DFT results

- Cs2GeAs2 (space group Ibam), Te substituting for As, 1 in 12: DFT-LDA (remark: doubtful: it includes the strain energy of another functional's geometry) energy of substitution -0.08 eV
- Au4Zn3In (space group Pmma), Pb_In, 1 in 4: MACE-MPA-0 (machine-learned potential) energy of substitution 0.67 eV
- Sc3CoIn3Ge2 (space group P31m), As_Ge, 1 in 6: PET-OMAD-S (machine-learned potential) energy of substitution -0.28 eV
- Y6RhZn (space group C2/m), Ga_Zn, 1 in 4: DFT (PBEsol) energy of substitution -0.41 eV
- LiGaPb2O6 (space group P-31m), Sb substituting for Pb, 1 in 6: r2SCAN meta-GGA (remark: doubtful: it includes the strain energy of another functional's geometry) energy of substitution -3.08 eV
- spinel Ni2GeO4, Bi_Ni, 1 in 8: HSE06 hybrid DFT (remark: doubtful: it includes the strain energy of another functional's geometry) energy of substitution 5.32 eV
- In6Ga2As7Sb (space group Cm), Ge_In (site 2 of 6), 1 in 18: DFT-LDA (remark: doubtful: it includes the strain energy of another functional's geometry) energy of substitution 0.88 eV
- H6AlO4I (space group C2/c), S substituting for I, 1 in 4: PET-OMat-S (machine-learned potential) energy of substitution 2.16 eV
- Ca2Pt3CuAs4 (space group C222), Pb substituting for As (site 2 of 3), 1 in 12: r2SCAN meta-GGA energy of substitution 1.02 eV
- Ba2Pt3CuGe4 (space group C222), Co substituting for Pt (4-fold site), 1 in 9: HSE06 hybrid DFT energy of substitution 2.45 eV
- SrYCuS3 (space group Cmcm), P_S (5-fold site), 1 in 18: r²SCAN+rVV10+SOC (remark: doubtful: it includes the strain energy of another functional's geometry) energy of substitution 3.02 eV
- SrAgCu2Sb2 (space group P-3m1), Ga_Sb, 1 in 8: vdW-DF3-opt1 (remark: doubtful: it includes the strain energy of another functional's geometry) energy of substitution 0.40 eV
- Fe4CoPt3 (space group C2/m), Pd_Pt (next to 4 Co and 8 Fe), 1 in 12: BEEF-vdW energy of substitution 0.49 eV
- BaZrO3 (space group I4/mcm), Mg substituting for Zr, 1 in 8: DFT-LDA (remark: doubtful: it includes the strain energy of another functional's geometry) energy of substitution 7.51 eV
- famatinite-type Cu3SbSe4, Ta_Sb, 1 in 4: r2SCAN meta-GGA energy of substitution -1.54 eV
- Ba2Au3Zn4Sn (space group C222), Cd_Zn (site 2 of 3), 1 in 12: rMS-RPBEl (remark: doubtful: it includes the strain energy of another functional's geometry) energy of substitution 0.09 eV
- GaAl7P7As (space group Cm), Sn_Al (site 1 of 7), 1 in 14: r²SCAN+SOC energy of substitution 2.39 eV
- Al8Si (space group I4/mmm), Tl substituting for Al (next to 10 Al and 2 Si), 1 in 64: HSE06 hybrid DFT energy of substitution 1.39 eV
- Ca3Au2Ga7 (space group C2/m), Hf_Ca (16-fold site), 1 in 9: DFT (PBEsol) energy of substitution 0.74 eV
- YScPd (space group Pnma), Co_Pd, 1 in 8: WC (remark: doubtful: it includes the strain energy of another functional's geometry) energy of substitution 1.33 eV
- tetragonal zircon BiVO4, W_V, 1 in 6: DFT (PBEsol) energy of substitution 2.13 eV
- Hf2S (space group P6_3/mmc), Sb_Hf, 1 in 16: PET-OMat-S (machine-learned potential) energy of substitution 1.34 eV
- M-type LuTaO4 (space group C2/c), Hf substituting for Lu, 1 in 4: DFT-LDA (remark: doubtful: it includes the strain energy of another functional's geometry) energy of substitution 1.60 eV
- YTa2N4 (space group Cmcm), As_N (next to 3 Ta and 2 Y), 1 in 24: MACE-MPA-0 (machine-learned potential) energy of substitution 4.67 eV